Si(100)-(2×1):H with one H on each dimer atom, etch step (*Si)2SiF2 + H2O(g) → (*Si)SiF2(OH) + *SiH (H2O breaking the Si-Si back bond; once the site has reacted with 1 HF), 1.18 nm² cell by transition-state theory on HSE06-D3(BJ)//r2SCAN+rVV10 (remark: r2SCAN+rVV10 missed its lab check on barriers) => log10 of the rate of crossing the barrier in s⁻¹ (from the gas at 1 Torr, per free site, 25 °C) -15.4, log10 of the rate of crossing the barrier in s⁻¹ (from the gas at 1 Torr, per free site, 250 °C) -8.0, log10 of the rate of crossing the barrier in s⁻¹ (from the gas at 1 Torr, per free site, 600 °C) -4.0, log10 of the rate constant of crossing the barrier in s⁻¹ (from the adsorbed state, 25 °C) -8.7, log10 of the rate constant of crossing the barrier in s⁻¹ (from the adsorbed state, 250 °C) -0.3
gaseous SeO(OH), name: hydroxooxoselenium by binary-encounter-Bethe (BEB) theory on Hartree-Fock orbitals with an ωB97M-V threshold (remark: not checked against measurements) => total electron-impact ionization cross section at 10 eV 0.0549 Å², total electron-impact ionization cross section at 12 eV 0.230 Å², total electron-impact ionization cross section at 15 eV 0.666 Å², total electron-impact ionization cross section at 20 eV 1.82 Å², total electron-impact ionization cross section at 30 eV 3.79 Å², total electron-impact ionization cross section at 50 eV 5.64 Å²
MoSi2 (I4/mmm), freestanding (001) thin film (t = 0.39 nm), 3 atomic layers, both faces Si-terminated and cut 1.29 Å above the next Mo layer, 300 K, current along [010] by PBEsol on rescaled r2SCAN geometries (remark: not checked against measurements; the relaxation wasn't fully converged; functionals differ widely on its moments) => ballistic conductance per width (Fermi level shifted by -0.2 eV) 7.24 G₀/nm, ballistic conductance per width (Fermi level shifted by -0.1 eV) 7.68 G₀/nm, ballistic conductance per width (Fermi level shifted by +0.1 eV) 8.22 G₀/nm, ballistic conductance per width (Fermi level shifted by +0.2 eV) 6.82 G₀/nm
gaseous MoCl4(NCMe)2, name: bis(acetonitrile)tetrachloromolybdenum by r2SCAN-D4//ωB97X-D3(BJ) (remark: not checked against measurements) => vertical ionization energy 7.40 eV, adiabatic ionization energy 7.16 eV, vertical electron affinity 2.03 eV, adiabatic electron affinity 2.36 eV, anion vertical detachment energy 2.51 eV
4H-SiC, (As_Si–Va_C) defect complex, on the hexagonal site of Si and the quasi-cubic site of C, net spin 1 μB at charge 0 and 0 μB at charge -1 by HSE06 (remark: such energies were too low in their lab check) => vertical emission energy if radiative (electron capture at charge 0) 0.21 eV, vertical photoionization energy (electron release from charge -1) 1.27 eV, vertical emission energy if radiative (hole capture at charge -1) 1.87 eV, vertical photoionization energy (hole release from charge 0) 2.93 eV
thermal ALD cycle MoO2I2 / purge / H2O / purge for Mo on Mo(110), doses: 10 Pa for 2 s then 100 Pa for 10 s, with 5 s purges by a mean-field microkinetic model on rev-vdW-DF2 (worse than guessing on published processes) (remark: this model missed its lab check; saturation is unsure, as dense layers rebuild the surface; no growth of Mo, with solid MoO2 favoured; that may be false, as this functional puts deposition too far uphill) => net Mo growth per cycle (100 °C) 0.00 atoms/nm², net Mo growth per cycle (200 °C) 0.00 atoms/nm², net Mo growth per cycle (300 °C) 0.00 atoms/nm², net Mo growth per cycle (400 °C) 0.00 atoms/nm²
gas-phase reaction ZnH(vinyl) → ZnH + vinyl by a collision-limit estimate on r2SCAN-D4//PBE0-D3(BJ) (remark: not checked against measurements) => log10 of an upper bound on the high-pressure rate constant in s⁻¹ (200 °C) -16.9, log10 of an upper bound on the high-pressure rate constant in s⁻¹ (300 °C) -10.9, log10 of an upper bound on the high-pressure rate constant in s⁻¹ (400 °C) -6.6
reaction CH* → C* + H* on Al/Sc-terminated Al3Sc(111) precovered with 13.8 Al per nm², 1.16 nm² cell by harmonic transition-state theory on optB88-vdW//rev-vdW-DF2 (remark: the same calculation in rev-vdW-DF2 missed its lab check on clean surfaces' barriers) => log10 of the forward rate constant in s⁻¹ (200 °C) -1.6, log10 of the forward rate constant in s⁻¹ (300 °C) 1.1, log10 of the forward rate constant in s⁻¹ (400 °C) 2.9, log10 of the backward rate constant in s⁻¹ (300 °C, per site at unit coverages) 5.9
gas-phase dissociation TiMeCl3 → TiCl3 + CH3 by r2SCAN-D4//ωB97X-D3(BJ) (remark: not checked against measurements) => bond dissociation energy at 0 K 2.29 eV
initially bare NiAl(110), after adsorbing 4.3 O per nm², reaction O(g) → O(surface), 0.92 nm² cell by RPBE//r2SCAN+rVV10 (remark: r2SCAN+rVV10 missed its lab check) => mean reaction energy (from zero up to this coverage) -5.86 eV
TiF4 + CH3 → TiF3 + CH3F (abstraction, gas phase) by r2SCAN-D4//ωB97X-D3(BJ) (remark: the same calculation in ωB97M-V missed its lab check on transition metals' reaction enthalpies) => reaction enthalpy at 298 K 135.5 kJ/mol
free-standing monolayer 1H-MoS2 with one Nb_Mo substitutional defect and one adsorbed W atom by rev-vdW-DF2 on r2SCAN+rVV10 geometries (remark: not checked against measurements; the path crosses beside the opening; assumes that the spin changes freely; a lower state that displaces an atom of the sheet isn't counted) => barrier to pass through the sheet from its deepest site 2.55 eV